Computed values

Task: estimate the HSE result for intermetallic Zr<sub>2</sub>AuCu (space group Cmmm).
Answer: volume 19 Å³ per atom

Task: estimate the HISS result for BGa<sub>2</sub>InP<sub>4</sub> (space group R3m) ((0001) biaxial strain, ε = -0.5%).
Answer: volume 19 Å³ per atom

Task: estimate the HSE result for Ti2MoAl (space group P4/mmm).
Answer: density of states within about 0.2 eV of the Fermi level 0.396 states/eV per atom and mean Fermi velocity 5.620 10⁵ m/s

Task: estimate the DFT-LDA result for silver tetrachloroaurate (AgAuCl<sub>4</sub>) (space group C2/c).
Answer: lowest optical phonon at the zone centre (negative if imaginary) 34.95 cm⁻¹

Task: estimate the rSCAN result for Ge<sub>3</sub>Si<sub>8</sub>Sn (space group P3m1).
Answer: theoretical band gap 0.2 eV

Q: What does GFN1-xTB (tight binding) give for Ge5Si3 (space group Cm) (+1% biaxial strain in the (010) plane)?
A: The theoretical smallest direct gap is 0.621 eV.

Q: What does GGA-PBEsol give for Ag<sub>2</sub>GeLaSi (space group I4mm)?
A: The formation energy is -0.5 eV per atom.

Task: estimate the r2SCAN+rVV10 result for ordered TiSi<sub>0.5</sub>Ge<sub>0.5</sub> (space group Cmmm) (remark: doubtful).
Answer: mean Fermi velocity 3.299 10⁵ m/s

Task: estimate the GGA-PBEsol result for the beryllium zinc cadmium sulfide BeZn<sub>2</sub>CdS<sub>4</sub> (space group P-42m).
Answer: volume 19 Å³ per atom

Q: What does GGA-PBEsol give for K2NbO3F (space group I4mm)?
A: The theoretical band gap is 1.7 eV.

Task: estimate the Stillinger-Weber (force field) result for ordered Cd<sub>0.75</sub>Zn<sub>0.25</sub>Te<sub>0.75</sub>S<sub>0.25</sub> (space group Pmm2) (remark: without LO-TO splitting).
Answer: highest zone-center phonon 390 cm⁻¹

Task: estimate the DFT-LDA result for Ge<sub>3</sub>S<sub>5</sub>Se (space group R3).
Answer: volume 19 Å³ per atom